MgZrO3 (magnesium zirconium oxide) (R-3), (0001) facet, 9.4 Å film / r²SCAN / electron affinity (EA) 1.06 eV
Sn3TeSe8 (R-3m), sheet, 2 layers / sX-LDA (remark: doubtful: this k-mesh is coarse for a metal) / electron affinity (EA) 5.69 eV
Li3Cs2At5 (C2/m), (010) facet, 4.8 Å film / GGA-PBEsol / electron affinity (EA) 2.33 eV
LaCO (C2/m), (010) facet, 7.9 Å film / optB88-vdW / electron affinity (EA) 1.81 eV
anatase TiO2, (101) facet, 10.5 Å film / GGA-PBEsol / electron affinity (EA) 4.99 eV [expt.: TiO2 (anatase, I41/amd): electron affinity = 3.9 eV]
Li3YAs2, (10-10) film, about 11 Å thick (on the ordered crystal's own axes), with Na for the outermost Li / r²SCAN / electron affinity (EA) 2.63 eV
Sr2Ba2P2O (I4/mmm), (100) facet, 9.6 Å film / SG4 / electron affinity (EA) 1.33 eV
Al5P2As2Sb (R3m), (11-20) surface, 4.0 Å film / HSE / electron affinity (EA) 3.49 eV
Ba2GeO2Te2 (P21/m), (110) facet, 9.3 Å film / HSE / electron affinity (EA) 1.78 eV
Sn2Ge2S3Se5 (Pm), sheet, 2 layers / PBEsol+D3(BJ) (remark: doubtful) / electron affinity (EA) 5.73 eV
Sb4S3Te3 (P2/m), free-standing 2D crystal, 2 layers / rMS-RPBEl (remark: doubtful: the cells may differ in a second way, such as a distortion that only some of them made, so their differences needn't come from the stated change) / electron affinity (EA) 4.67 eV
KCaAs (potassium calcium arsenide) (P4/nmm), (100) facet, 5.1 Å film / HSE03 / electron affinity (EA) 1.68 eV
Li4SSe (P4/mmm), (101) facet, 6.7 Å film / GGA-PBEsol / electron affinity (EA) 1.33 eV
RhAsS (Pca21), (010) facet, 11.5 Å film / r²SCAN / electron affinity (EA) 4.64 eV
Bi2Se3 (P21/m), (100) surface, 14.4 Å film / optB86b-vdW / electron affinity (EA) 4.69 eV
Ca4InSb (calcium indium antimonide) (P4/mmm), (101) facet, 4.3 Å film / HSE (remark: doubtful: this k-mesh is coarse for a metal) / electron affinity (EA) 2.15 eV
AlGa2B2As5 (Cm), (010) facet, 3.7 Å film / GGA-PBEsol / electron affinity (EA) 4.15 eV
Pb3SSe2 (C2/c), (010) facet, 19.2 Å film / HSE / electron affinity (EA) 3.97 eV
Zn3CdS3Se (Cm), (010) facet, 5.9 Å film / N12-SX / electron affinity (EA) 3.11 eV
WMoS3Te (Pm), sheet, 2 layers / TASK / electron affinity (EA) 4.36 eV
Ga3InPAs3 (P1), (010) facet, 4.0 Å film / HSE / electron affinity (EA) 3.38 eV
SnTeS4 (P2/m), sheet, 2 layers / PBEsol+D3(BJ) / electron affinity (EA) 5.19 eV
RbTlI2 (R-3m), (10-10) surface, 4.3 Å film / GGA-PBEsol / electron affinity (EA) 3.58 eV
RhTeCl (C2/m), free-standing 2D crystal, 1 layer / optB88-vdW / electron affinity (EA) 4.42 eV